compound, symmetry, functional, result
rhombohedral BiSnZnSb, R3m, HSE06, calculated band gap with SOC 0.00 eV
Y6C2AsS3, C2/m, r²SCAN, colour parameter L* 61; CIE a* -1; CIELAB b* 2; C* value in CIELAB color space 2
C14H15ClN2O, P-1, r²SCAN+rVV10, average QTAIM atomic volume of C 9.9 Å³; average QTAIM atomic volume of H 5.3 Å³; average QTAIM atomic volume of O 17.0 Å³; average QTAIM atomic volume of N 14.7 Å³; average QTAIM atomic volume of Cl 35.1 Å³
triclinic C23H14O, P-1, r²SCAN+rVV10, electron m* at 15° relative to [011] 1.3 m_e; electron m* at 12° relative to [101] 3.7 m_e; electron m* at 17° relative to [11−1] 35 m_e
orthorhombic AlCu5Y12, Immm, r²SCAN, Y 4d projected DOS at the Fermi level (states/eV per Y atom) 0.86; Cu 3d projected DOS at the Fermi level (states/eV per Cu atom) 0.090; Al 3p projected DOS at the Fermi level (states/eV per Al atom) 0.41
hexagonal GaIr2Mg4Si, P-6m2, r²SCAN, ε_2 at 0.5 eV excluding the intraband (Drude) term 12; ε_2 at 0.75 eV excluding the intraband (Drude) term 9.1; ε_2 at 1 eV excluding the intraband (Drude) term 13; ε_2 at 1.25 eV excluding the intraband (Drude) term 11; ε_2 at 1.5 eV excluding the intraband (Drude) term 13; ε_2 at 2 eV excluding the intraband (Drude) term 15
orthorhombic AuKO2, Cmcm, r²SCAN, bulk modulus divided by modulus of rigidity 2.14; v_l 3.16 km/s; v_t 1.70 km/s; average speed of sound 1.90 km/s; θ_D 211 K; amorphous limit of the lattice thermal conductivity 0.51 W/(m·K)
tetragonal Ir4VY2Si3, P-4m2, r²SCAN, mean atoms-in-molecules (AIM) charge on Y 1.81 e; mean atoms-in-molecules (AIM) charge on V 1.12 e; mean atoms-in-molecules (AIM) charge on Ir -1.89 e; mean atoms-in-molecules (AIM) charge on Si 0.95 e
tetragonal GaCoFe2N, P4/mmm, r²SCAN, Fe local moment 2.09 μ_B; Co local moment 1.13 μ_B; Ga local moment -0.14 μ_B; N local moment 0.07 μ_B
monoclinic Bi6ZnO15P2, C2, r²SCAN + SOC, VB spin splitting 5 meV; spin-splitting energy ΔE (CB) 5 meV
tetragonal InCuHfMg, P4mm, r²SCAN, V_zz at the In nucleus -7.07 ×10²¹ V/m²; indium electric field gradient (EFG) asymmetry parameter 0.00; In quadrupolar coupling constant C_Q (absolute value) 132 MHz; highest zero-field quadrupole resonance frequency of the In nuclei 22.0 MHz
triclinic C4H12Cu3N20, P-1, r²SCAN+rVV10, hole eff. mass (3° from a) 5.8 m_e; m_h* at 16° from [111] 49 m_e
monoclinic PdCoHf2, C2/m, r²SCAN, Hf 5d orbital occupancy per atom 3.0; normalized first moment of the occupied Hf 5d projected density of states about E_F -2.40 eV; Co 3d orbital occupancy per atom 7.8; normalized first moment of the occupied Co 3d projected density of states about E_F -2.08 eV; Pd 4d orbital occupancy per atom 9.2; normalized first moment of the occupied Pd 4d projected density of states about E_F -3.85 eV
orthorhombic Ga2Sr, Imma, r²SCAN, Ga quadrupolar coupling constant C_Q (absolute value) 5.22 MHz; highest zero-field quadrupole resonance frequency of the Ga nuclei 2.63 MHz
Fe2Ni9Ir, P4/mmm, r²SCAN, Drude plasma frequency 5.31 eV; r.m.s. Fermi speed 3.67 ×10⁵ m/s; ρ·λ 9.39 ×10⁻¹⁶ Ω m²; lowest free-carrier plasma energy 5.14 eV; largest principal plasma frequency 5.40 eV; resistivity scaling figure of merit ρλ for the best axis 8.79 ×10⁻¹⁶ Ω m²
C10H12N4O5S2Zn, C2/c, r²SCAN+rVV10, ΔE(VB1–VB2) 0.00 eV
tetragonal Lu2Ba3O5F2, I4/mmm, r²SCAN + SOC, VB spin splitting 0.00 meV; valence-band linear Rashba/Dresselhaus spin-splitting coefficient 0.00 eV Å; spin-splitting energy ΔE (CB) 0.00 meV; CB spin-splitting coefficient α 0.00 eV Å
L12 Zn3Nb, Pm-3m, r²SCAN, second-order elastic constant C11 216 GPa; second-order elastic constant C12 96.9 GPa; second-order elastic constant C44 99.1 GPa
monoclinic CuIr2Fe, C2/m, r²SCAN, V_zz at the Fe nucleus -5.59 ×10²¹ V/m²; iron electric field gradient (EFG) asymmetry parameter 0.91; V_zz at the Cu nucleus -3.37 ×10²¹ V/m²; copper electric field gradient (EFG) asymmetry parameter 0.15; Cu quadrupolar coupling constant C_Q (absolute value) 17.9 MHz; highest zero-field quadrupole resonance frequency of the Cu nuclei 9.00 MHz
tetragonal GaIn3Zn4Ba2, P-4m2, r²SCAN, second-order elastic constant C11 82.8 GPa; second-order elastic constant C12 20.6 GPa; second-order elastic constant C13 35.5 GPa; second-order elastic constant C33 74.7 GPa; second-order elastic constant C44 20.6 GPa; second-order elastic constant C66 23.7 GPa
triclinic Np3CoTl2O12, P-1, r²SCAN+U, Np 6d orbital occupancy per atom 1.7; centroid of the occupied Np 6d PDOS (E_VBM = 0) -3.59 eV; Np 5f orbital occupancy per atom 3.6; centroid of the occupied Np 5f PDOS (E_VBM = 0) -1.80 eV; O 2p orbital occupancy per atom 4.5; centroid of the occupied O 2p PDOS (E_VBM = 0) -2.47 eV
monoclinic C14H16CdI2N4O2, C2/c, r²SCAN+rVV10, formation energy relative to the convex hull 162 meV/atom; E_coh per atom 4.70 eV/atom; mass per unit volume 2.37 g/cm3; E_form (SOC) -0.229 eV/atom
trigonal V2SnBaO8, P-3, r²SCAN, electron band mass 3.80 m_e
tetragonal CuRh3La2As4, P-4m2, r²SCAN, ε_2 at 0.5 eV excluding the intraband (Drude) term 62; ε_2 at 0.75 eV excluding the intraband (Drude) term 37; ε_2 at 1 eV excluding the intraband (Drude) term 27; ε_2 at 1.25 eV excluding the intraband (Drude) term 23; ε_2 at 1.5 eV excluding the intraband (Drude) term 16; ε_2 at 2 eV excluding the intraband (Drude) term 9.1